Calculated properties

When a zero-bias junction of FE Hf0.5Zr0.5O2(001) (Pca2_1) with Ti-terminated TiN(111) on both sides (8 cation planes thick, ordered alloy, rock-salt TiN strained to fit the film, single domain, polarization counted from cubic fluorite, with Si in place of all the outermost cations at its top interface, polarized toward the top interface, at the interface that the polarization points away from) is calculated with r2SCAN+rVV10 (remark: not checked against measurements; an interface reacted), the areal density of contacts from the film's Hf to the electrode's Ti is 12.6 per nm², the shortest length of contacts from the film's Hf to the electrode's Ti is 2.94 Å and the mean length of contacts from the film's Hf to the electrode's Ti is 3.40 Å.
When a zero-bias junction of FE HfO2(001) (Pca2_1) with N-terminated TiN(111) on both sides (8 cation planes thick, rock-salt TiN strained to fit the film, abrupt single-domain model, polarization counted from cubic fluorite, at the interface that the polarization points toward) is calculated with r2SCAN+rVV10 (remark: not checked against measurements; an electrode reconstructed; the film reconstructed here), the areal density of contacts from the film's Hf to the electrode's Ti is 22.9 per nm², the shortest length of contacts from the film's Hf to the electrode's Ti is 3.11 Å and the mean length of contacts from the film's Hf to the electrode's Ti is 3.51 Å.